Simulation summary

monoclinic Sn2P2S6 in Cc by HSE06 => theoretical direct band gap 2.90 eV
tetragonal Li2ZnO2 in I-4 by HSE06 => theoretical direct band gap 4.17 eV, D_calc 3.80 g/cm^3
tetragonal ordered K0.4Na2.6Bi in I4/mmm by HSE06 => theoretical direct band gap 0.25 eV
rhombohedral NiMnI2 in R3m by HSE06 => theoretical direct band gap 2.01 eV